First-principles data

Within RPBE + transition-state theory with r2SCAN vibrations, v_Ni in Ni2Al3 [No. 164] (remark: the same calculation in r2SCAN missed its lab check on diffusion in compounds) is found to have a log10 of the defect diffusion coefficient along the c axis in cm²/s at 300 °C of -21.8.
H at an interstitial site in a-Ga2O3 (independent structural model 5 with 180 atoms) was studied in HSE06 hybrid DFT (remark: a learned potential made the glass; the activation energy is too high, to judge by measurements), where its long-range migration barrier from the lowest-energy site, charge state +1 equals 1.41 eV.
nitrogen at a Σ3 (110) twist grain boundary in body-centered cubic molybdenum (interstitial occupancy, solute areal density of 4.75×10¹⁴ cm⁻²) was studied in LAK + Landauer transport (remark: the same calculation in r2SCAN missed its lab check on pure metals' clean boundaries; may not be converged), where its ΔγGB (specific resistance change from the clean GB) equals 0.212 fΩ m², its RA equals 1.00 fΩ m², its 1 − T̄ (T̄ = mean electron transmission probability) equals 52.7 % and its ballistic Landauer conductance per unit area equals 0.5256 ×10¹⁵ S/m².
The (Hf_Si + v_O) complex in α-quartz silicon(IV) oxide (net magnetization 0 μB (q = +2), 1 μB (q = +1), metastable geometry for q = +2) was studied in r2SCAN meta-GGA (remark: a lower electronic state was found; one charge is never the lowest (negative U); one vibration describes it poorly; such barriers missed their lab check, and real ones can be far lower), where its nonradiative electron capture barrier in the Marcus approximation, charge state +2 before capture equals 0.28 eV, its height of the crossing point above the initial-state minimum in the configuration coordinate diagram, hole capture at q = +1 equals 0.29 eV and its Marcus barrier for valence-band hole capture by the +1 charge state equals 0.01 eV.
Ru_i in zinc-blende gallium(III) antimonide [No. 216] was studied in r2SCAN+rVV10 with HSE06 band edges (remark: a lower state may be missing), where its lowest stable charge state equals 0.00 e.
gaseous GeH2(AsH3)⁻ (doublet, rearranged, anion of: (arsine)dihydridogermanium) was studied in ωB97X-D3(BJ), where its closest Ge-H distance equals 1.599 Å and its r(Ge-As) equals 3.642 Å.
Within PBEsol ΔSCF on r2SCAN geometries, the (Al_Si + Zn_Si) complex in c-elemental silicon (charge -1, atom: Si with 1 Zn at 2.32 Å and 3 Si at 2.33 to 2.37 Å, 2.3 Å from the defect) (remark: such values missed their lab check; one k-point can split like atoms by about 0.3 eV; the frozen core may make Si's shifts 10 to 20% too large) is found to have a Si 2p BE shift vs. pristine crystal of -0.78 eV.
The reaction O-H* + ZnMe2 → O-ZnMe* + CH4 (first ligand exchange) on hydroxylated bixbyite In2O3(111) surface with a bridging OH density of 3.4 nm⁻² (periodic surface cell, 1.78 nm²) was studied in r2SCAN+rVV10 (remark: this method missed its lab check on barriers), where its ΔE‡ (from an intermediate) equals 0.85 eV, its transition-state energy relative to the separated reactants equals -0.28 eV, its activation energy of the reverse reaction starting from the adsorbed products equals 0.80 eV and its energetic span δE, max(Ej − Ei) with state j after state i, desorption included equals 0.85 eV.